Simulation summary

* β-carborundum, C-site Sn, 1 × 10^20 defects per cm^3, each with charge +3 and 3 unpaired electrons, no phonon scattering by free carriers: HSE06 (partly with r²SCAN force constants) + T-matrix and Boltzmann transport (remark: the same calculation in r2SCAN missed its lab check on dopants that give free carriers; the defect's scattering is probably a little low; leaves out scattering by the defect's spin or reorientation; may not be converged in the phonon mesh; from a small supercell, whose images affect the defect strongly) relative reduction in κph (300 K) 67 %, defect-induced thermal resistivity at 300 K 3.8 m K/kW